LaTlS2 (R-3m) by optB88-vdW => E_f -1.73 eV per atom
FeTi2Ge2 (P4/mbm) by SevenNet-0 (machine-learned potential) => E_f -0.56 eV per atom
In4B2P5As (P3m1) by r2SCAN => E_f 0.04 eV per atom
ScNbMn4 (P4/mmm) by PBEsol => E_f 0.01 eV per atom